arsenopyrite AsFeS; GW (G₀W₀@PBE); theoretical smallest direct gap 1.167 eV [measured: band gap = 0.78 eV]
CdZnW2O8 (P2), at 20 GPa; HSE06@PBE; theoretical smallest direct gap 4.760 eV
CsO₆Ti₂Y (P4/mmm), under 5 GPa; DFT (PBE); theoretical smallest direct gap 1.795 eV
GeSi₂ (P-3m1), biaxial ε_∥ = -2.4%, (0001) plane; DFT (PBE) (remark: doubtful: the gap is so narrow that the bands may be crossed or inverted); theoretical smallest direct gap 1.079 eV
antifluorite Li₂Te (Fm-3m), under 1 GPa; GW (G₀W₀@PBE); theoretical smallest direct gap 4.694 eV
Ni₃Sb₄Zr₃ (I-43d), under 7.5 GPa; HSEsol (remark: doubtful: the step to a band edge, which was taken from another method's bands, may not hold here); theoretical smallest direct gap 0.999 eV
ZrS2, sheet, on the lattice of TiS2; MS2; theoretical smallest direct gap 1.479 eV
GaAl7P8 (Pm), +2% uniaxial strain along [010], other dimensions held; DFT (r2SCAN); theoretical smallest direct gap 1.976 eV
LiNaNb₂O₆ (R3); HSE06@PBE; theoretical smallest direct gap 5.164 eV
Bi₂O₆W (Cmce), ε_[001] = +2%, uniaxial; HSE06@PBE; theoretical smallest direct gap 2.030 eV
As₄LiSn₂Tl (I-4), under 3 GPa; DFT (PBE); theoretical smallest direct gap 0.171 eV
LaSc3O6 (P3m1), on the lattice of LaY3O6; DFT (PBE); theoretical smallest direct gap 3.023 eV
Mg₂O₆SiSn (R3), ε_[0001] = +3.6%, uniaxial; HSEsol; theoretical smallest direct gap 4.990 eV
LiNbO₃ (C2/m); GLLB-SC; theoretical smallest direct gap 6.189 eV [measured: LiNbO3 (R3c): smallest direct gap = 4.3 eV (single crystal, 298 K, direct transition)]
Na₃S₄Ta (P-43m); HSE06@PBE; theoretical smallest direct gap 4.553 eV
cubic K2SnBr6 (Fm-3m); hybrid DFT (HSE06); theoretical smallest direct gap 2.229 eV